DFT results

A (001) slab of Y₂GeSb (Cmcm) (4.1 Å thick) was studied in HSE06, where its theoretical E_g (direct) equals 0.985 eV.